Calculations on ScFe2In (space group Fm-3m) with PBEsol yield a density of states N(E) averaged over approximately EF ± 0.2 eV of 1.743 states/eV per atom, a mean Fermi velocity ⟨vF⟩ of 1.840 10⁵ m/s, a spin polarization around the Fermi energy of -60.73 %, a largest on-site spin moment of 1.922 μ_B, a Voigt–Reuss–Hill shear modulus of 31.87 GPa and an isotropic Young's modulus in the Voigt–Reuss–Hill (VRH) scheme of 28.54 GPa.
Calculations on BaMgAg2Al2 (space group P-3m1) with PET-MAD-S 1.6 (machine-learned potential) yield a lowest q = 0 optical phonon frequency ν_opt (minus sign if imaginary) of 60.74 1/cm.
With LDA, we obtain for Sr2HfS4 (space group Pbam) (remark: doubtful: it includes the strain energy of another functional's geometry) an E_form of -2.0 eV/atom.
With PBEsol, we obtain for Mg5SeS2Te2 (space group Imm2) a one-third of the trace of the high-frequency dielectric tensor of 5.039 and a n∞ (orientational average) of 2.245.
Calculations on orthorhombic Sb2Se3 with rVV10 yield a computed electronic band gap of 0.7 eV. In the lab, it shows a band gap of 1.15 eV.
Calculations on ScPdCdZn (space group F-43m) with WC yield a density of states N(E) averaged over approximately EF ± 0.2 eV of 0.566 states/eV per atom and a mean Fermi velocity ⟨vF⟩ of 5.541 10⁵ m/s.
With MACE-MPA-0 (machine-learned potential), we obtain for YScAs2O8 (space group I-4m2) a Voigt–Reuss–Hill shear modulus of 58.81 GPa, an isotropic Young's modulus in the Voigt–Reuss–Hill (VRH) scheme of 153.7 GPa, a C11 of 215.8 GPa, a C12 of 47.10 GPa, a C13 of 97.59 GPa and a C33 of 326.3 GPa.
Calculations on Cd6SeTe3S2 (space group C2) with PET-MAD-S 1.6 (machine-learned potential) yield a lowest q = 0 optical phonon frequency ν_opt (minus sign if imaginary) of -37.62 1/cm.